DFT results

Within DFT-LDA, a substitutional cadmium impurity at the mercury site (Cd_{Hg}) in CuHgF₅ (No. 2) (sublattice concentration 1/4) (remark: doubtful: the run may have ended in a false, metastable or unconverged electronic or spin state) is found to have a total magnetization of the cell of 0.002 μB and a max. atomic spin moment ms of 0.003 μB.

Sc2Cu2In (P4/mbm) was studied in MS-PBEl (remark: doubtful: the k-mesh, or the interpolation on it, may be too coarse), where its D(E) averaged from about 0.4 eV below to about 0.4 eV above EF equals 0.657 states/eV per atom.

Nb₃VS₁₀ (No. 6) was studied in r²SCAN+D3(BJ)+SOC, where its atomic volume equals 27.0 Å³/atom.

In4Al2N5As (Cm) was studied in r²SCAN-L, where its D(E) averaged from about 0.4 eV below to about 0.4 eV above EF equals 0.070 states/eV per atom.

Within BLYP, the (110) surface plane of Mg₂TaN₃ (No. 15) (14.9 Å thin film) is found to have an ionization potential (IP) of 4.09 eV.

Within DFT (PBEsol), BaCa2LaCu (P4/mmm) is found to have a unit-cell parameter a of 5.802 Å and a cell parameter along the c axis of 5.560 Å.

The (10-10) surface of CaCd2 (P63/mmc) (15.4 Å film) was studied in HSE06 hybrid DFT, where its calculated bandgap energy equals 0.00 eV.

A neutral I vacancy (next to 2 Ag) in BaAgI3 (C2/m) (30-atom cell) was studied in r2SCAN meta-GGA, where its max. atomic spin moment ms equals 0.086 μB.

Within DFT (PBEsol), the (110) surface plane of zinc-blende beryllium polonide (6.2 Å thin film) is found to have a surface formation energy of 0.43 J m-2.

The (101) surface plane of Ti₅Ga₃ (No. 140) (4.4 Å thin film) was studied in HSE06 hybrid DFT, where its magnetization M equals 0.72 μB/atom.

Within DFT (PBEsol), the (010) surface plane of Sc₂VC₂ (No. 15) (14.5 Å thin film) is found to have a surface formation energy of 2.22 J m-2.

YCdAl (No. 63) was studied in r2SCAN meta-GGA, where its unit-cell parameter a equals 4.669 Å, its length of lattice vector b equals 8.111 Å, its cell parameter along the c axis equals 7.242 Å, its density ρ equals 5.529 g/cm^3, its mean nearest-neighbor separation equals 2.882 Å and its average distance between Al and its 3 nearest neighbours equals 2.700 Å.

Within DFT (PBEsol), the (010) surface of NbWPd2Si2 (P21/m) (5.5 Å film) is found to have a surface formation energy of 2.49 J m-2.

Within DFT (PBEsol), the neutral palladium vacancy (V_{Pd}) (next to 10 Co and 2 Pd) in Co₅Pd₃ (No. 139) (32 atoms per supercell) is found to have a mean radial displacement of the defect's first coordination shell (positive outward) of -0.071 Å and a max. displacement of host atoms of 0.092 Å.

The (001) surface plane of RuGeSi (No. 129) (16.1 Å thin film) was studied in DFT-LDA, where its E_vac − EF equals 4.89 eV.

The (010) surface plane of HfW₂TiO₈ (No. 44) (10.2 Å thin film) was studied in DFT (PBEsol), where its E_vac − EF equals 3.95 eV.